Computed values

DFT (r2SCAN) gives a Ga atom (bonded to 4 O and 1 H; to 5 O without the defect; 1.92 Å from the defect) at an O vacancy holding one H (charge +1; as H on metal; the missing O was bonded to 3 Ga; nearest metals Ga at 1.9 Å, Ga at 2.0 Å, Ga at 2.4 Å, Ga at 2.8 Å and Ga at 3.6 Å) in amorphous Ga₂O₃ (a-Ga₂O₃) (remark: not checked against measurements; a learned potential made the glass; without the cell's charged background, about 0.2 eV higher per unit of positive charge; with the core hole its sign may differ) an initial-state Ga 1s binding-energy shift (relative to its element's mean in the defect-free film) of 0.77 eV and an initial-state Ga 1s binding-energy shift (relative to the same atom without the defect) of 0.65 eV. DFT (r2SCAN) gives a Ga atom (bonded to 6 O; 2.73 Å from the defect) at interstitial H (charge +1; as a hydroxyl; nearest metals Ga at 2.3 Å, Ga at 2.3 Å, Zn at 2.4 Å, Ga at 2.7 Å and Zn at 3.0 Å) in a-GaZnO (Ga:Zn = 1:1) (remark: not checked against measurements; a learned potential made the glass; includes a lasting rearrangement of the glass; without the cell's charged background, about 0.2 eV higher per unit of positive charge; with the core hole its sign may differ) an initial-state Ga 1s binding-energy shift (relative to its element's mean in the defect-free film) of 0.17 eV and an initial-state Ga 1s binding-energy shift (relative to the same atom without the defect) of 0.13 eV. DFT (r2SCAN) gives a Ga atom (bonded to 4 O; 3.87 Å from the defect) at interstitial H (charge -1; as H on metal; nearest metals Ga at 1.6 Å, Ga at 2.0 Å, Ga at 2.9 Å, Ga at 3.0 Å and In at 3.1 Å) in amorphous In-Ga oxide (In:Ga = 1:2) (remark: not checked against measurements; a learned potential made the glass; usually not the lowest form at this charge; without the cell's charged background, about 0.2 eV higher per unit of positive charge; with the core hole its sign may differ) an initial-state Ga 1s binding-energy shift (relative to its element's mean in the defect-free film) of -0.23 eV and an initial-state Ga 1s binding-energy shift (relative to the same atom without the defect) of -0.03 eV.